RPBE//rev-vdW-DF2 run on the reaction RuCl(CO)* → RuCl* + CO* on Al-terminated RuAl(100) precovered with 5.6 C per nm², 1.07 nm² cell (remark: this method puts whole depositions too far uphill; the surface itself rearranges; the layer rearranges into a higher form than its reference, and a lower one may exist) finished: ΔE_rxn (species adsorbed separately) = 0.11 eV
LAK on r²SCAN geometries run on indium zinc oxide (amorphous, 1 In per 3 Zn), O atom (bonded to 1 In and 3 Zn; 2.62 Å from the defect) at an O vacancy (charge +2; the missing O was bonded to 2 In and 2 Zn; nearest metals In at 2.1 Å, Zn at 2.6 Å, Zn at 2.6 Å, In at 2.7 Å and Zn at 3.2 Å) (remark: such values missed their lab check; a learned potential made the glass; includes a lasting rearrangement of the glass) finished: ¹⁷O quadrupole coupling constant (C_Q) = 2.53 MHz
PBEsol ΔSCF on r²SCAN+rVV10 geometries run on Mo(110) surface with a 1/2 ML (2×1) oxygen overlayer in threefold sites, O atom (in O4Ru; bonded to Ru, and to 3 Mo of the surface; one of 2 alike) of reacted RuO4 (split into O3Ru (on Mo) and O (on Mo)), coverage 0.89 per nm² (remark: its lab check passed, but had no case like this; other products may be lower) finished: binding energy of the O 1s photoemission line (zero at the Fermi level, calibrated using one measured line) = 530.47 eV
transition-state theory on RPBE//r²SCAN+rVV10 run on clean Si(001)-2x1 surface whose first and second atomic layers are Ge, reaction SiH4(g) → SiH3* + H* (dissociative adsorption) at the two atoms of one dimer (bare Ge and bare Ge), 2.36 nm² cell (remark: r2SCAN+rVV10 missed its lab check on barriers) finished: lg(r/s⁻¹) per free surface site, gas → TS, 1 Torr, 400 °C = -3.6, lg(r/s⁻¹) per free surface site, gas → TS, 1 Torr, 600 °C = -2.0, lg(r/s⁻¹) per free surface site, gas → TS, 1 Torr, 800 °C = -0.9, lg(r/s⁻¹) per free surface site, gas → TS, 1 Torr, 1000 °C = -0.2